When the first transition state in the aqueous cleavage of the Si-Si bond of Si(SiH3)2F-SiH3 (a cluster model of silicon) by water (3 further explicit waters, in pure water, associative path; at this point: Si-O forms and 2 H transfers) is calculated with ωB97M-V/SMD//B3LYP-D4, the Si-Si Wiberg bond order (bond to the leaving group) is 0.95, the q_IAO(central Si) is 0.59 e, the IAO-derived partial atomic charge on the Si being displaced is 0.36 e and the Wiberg bond index of the forming Si–O bond is 0.45.
We ran HSE on a regular O atom near the interface of amorphous SiO2 on β-Ga2O3(-201) (0.4 Å into the amorphous SiO2 from interface 2, total charge +1, reaction: O-H → H on another O, sought towards the channel's middle) (remark: one path at one site in one model; not checked against measurements) and found that its Ea (forward) is 0.65 eV, its energy of the transition state relative to the final state is 0.21 eV and its EFS − EIS is 0.44 eV.
When a single gas-phase pair of neutral Ti and Br atoms (lowest-energy state found, separate α and β spatial orbitals) is calculated with scalar-relativistic r²SCAN, the expectation value of the total spin-squared operator S² at r = 2 Å is 3.76 and the expectation value of the total spin-squared operator S² at r = 2.2 Å is 3.76.
We ran HSE06 + transition-state theory with r²SCAN prefactors on an O vacancy in amorphous InGaZnO4 of low density (5.53 g/cm³) (168-atom sample no. 1) (remark: a learned potential made the glass; not checked against measurements) and found that its base-10 logarithm of the defect diffusivity in cm²/s at 100 °C in the +2 charge state is -21.0, its base-10 logarithm of the defect diffusivity in cm²/s at 200 °C in the +2 charge state is -16.9, its base-10 logarithm of the defect diffusivity in cm²/s at 300 °C in the +2 charge state is -14.2 and its base-10 logarithm of the defect diffusivity in cm²/s at 400 °C in the +2 charge state is -12.4.
When gaseous InF3(thf) (name: trifluoro(tetrahydrofuran)indium) is calculated with ωB97X-D3(BJ), the shortest centre–ligand In–F bond distance is 1.940 Å, the longest In(center)–F(ligand) distance is 1.952 Å, the In–O separation is 2.188 Å, the θ_min(F–In–F) is 117 °, the largest F–In–F bond angle is 118 ° and the smallest F–In–O bond angle is 95 °.
When the molybdenum(320) surface [Im3̄m, #229] (unreconstructed (110) vicinal) is calculated with r²SCAN+rVV10 on rescaled PBEsol geometries (remark: not checked against measurements), the workfunction is 4.41 eV. In the lab, Mo (bcc, Im-3m) shows a work function of 4.6 eV.
We ran r²SCAN ΔSCF on r²SCAN+rVV10 geometries on a C atom (in C7H9Ru; bonded to H, 2 C and Ru; one of 4 alike) of the adsorbed product of the step O-H* + Ru(EtCp)(dmpd) → O-Ru(EtCp)* + Hdmpd (dmpd = 2,4-dimethylpentadienyl) on (101)-oriented α-cristobalite SiO₂ with a single-silanol surface concentration of 4.9 × 10¹⁴ cm⁻² (surface coverage 0.61 nm⁻²) (remark: not checked against measurements; the product may have lower forms) and found that its core-level C 1s binding-energy shift (relative to C bonded to H, 2 C and Ru in gaseous Ru(EtCp)(dmpd), 1.42, 1.43 and 2.20 Å from its heavy neighbours) is 0.53 eV, its initial-state part of the C 1s shift (relative to C bonded to H, 2 C and Ru in gaseous Ru(EtCp)(dmpd), 1.42, 1.43 and 2.20 Å from its heavy neighbours) is 0.78 eV and its final-state (screening) part of the C 1s shift (relative to C bonded to H, 2 C and Ru in gaseous Ru(EtCp)(dmpd), 1.42, 1.43 and 2.20 Å from its heavy neighbours) is -0.25 eV.
We ran rev-vdW-DF2 on the decomposition of chemisorbed or physisorbed CH₃N(CH₃)CH₂C(CH₃)O to surface-bound CH₃CCH₂N(CH₃)CH₃ and O on Al/Ni-terminated NiAl(110) (remark: not checked against measurements) and found that its reaction energy at infinite separation of the adsorbed species is -0.18 eV.